Computed values

Mg14CaSi (Amm2)
functional: r²SCAN
reflectivity at 450 nm: 85 %
reflectivity at 550 nm: 85 %
reflectivity at 633 nm: 85 %
reflectivity at 650 nm: 85 %

ZnPtNi2Sc4 (R-3m)
functional: r²SCAN
reflectivity at 450 nm: 38 %
reflectivity at 550 nm: 38 %
reflectivity at 633 nm: 44 %
reflectivity at 650 nm: 46 %

Y8CO4N3 (R-3m)
functional: r²SCAN
reflectivity at 450 nm: 12 %
reflectivity at 550 nm: 4 %
reflectivity at 633 nm: 60 %
reflectivity at 650 nm: 66 %

SnGa5Ti4 (P4/m)
functional: r²SCAN
reflectivity at 450 nm: 49 %
reflectivity at 550 nm: 50 %
reflectivity at 633 nm: 50 %
reflectivity at 650 nm: 51 %

CuIr6Ti5 (Immm)
functional: r²SCAN
reflectivity at 450 nm: 56 %
reflectivity at 550 nm: 55 %
reflectivity at 633 nm: 56 %
reflectivity at 650 nm: 56 %

Al4PdEuSi2 (P4/mmm)
functional: r²SCAN
reflectivity at 450 nm: 53 %
reflectivity at 550 nm: 51 %
reflectivity at 633 nm: 51 %
reflectivity at 650 nm: 51 %

Ti5Si2Sb (I4/mcm)
functional: r²SCAN
reflectivity at 450 nm: 43 %
reflectivity at 550 nm: 50 %
reflectivity at 633 nm: 48 %
reflectivity at 650 nm: 48 %

Tm5Sb3 (Pnma)
functional: r2SCAN+rVV10
reflectivity at 450 nm: 38 %
reflectivity at 550 nm: 37 %
reflectivity at 633 nm: 38 %
reflectivity at 650 nm: 39 %

Al4Ca5 (C2/m)
functional: r²SCAN
reflectivity at 450 nm: 50 %
reflectivity at 550 nm: 64 %
reflectivity at 633 nm: 59 %
reflectivity at 650 nm: 59 %

PtSrBa (P3m1)
functional: r2SCAN+rVV10
reflectivity at 450 nm: 23 %
reflectivity at 550 nm: 38 %
reflectivity at 633 nm: 50 %
reflectivity at 650 nm: 51 %

Ni12NbSi3 (P4/mmm)
functional: r²SCAN
reflectivity at 450 nm: 57 %
reflectivity at 550 nm: 63 %
reflectivity at 633 nm: 67 %
reflectivity at 650 nm: 67 %

Pd2La2Si (Immm)
functional: r²SCAN
reflectivity at 450 nm: 45 %
reflectivity at 550 nm: 52 %
reflectivity at 633 nm: 50 %
reflectivity at 650 nm: 50 %

InHg6Na (Cmmm)
functional: r²SCAN
reflectivity at 450 nm: 70 %
reflectivity at 550 nm: 62 %
reflectivity at 633 nm: 59 %
reflectivity at 650 nm: 59 %

ZnCoZr6 (I4/mmm)
functional: r²SCAN
reflectivity at 450 nm: 53 %
reflectivity at 550 nm: 56 %
reflectivity at 633 nm: 60 %
reflectivity at 650 nm: 60 %

Cr3WV4 (Pmmm)
functional: r²SCAN
reflectivity at 450 nm: 57 %
reflectivity at 550 nm: 55 %
reflectivity at 633 nm: 54 %
reflectivity at 650 nm: 53 %

Be2YbH6 (P-1)
functional: r²SCAN
reflectivity at 450 nm: 10 %
reflectivity at 550 nm: 11 %
reflectivity at 633 nm: 12 %
reflectivity at 650 nm: 12 %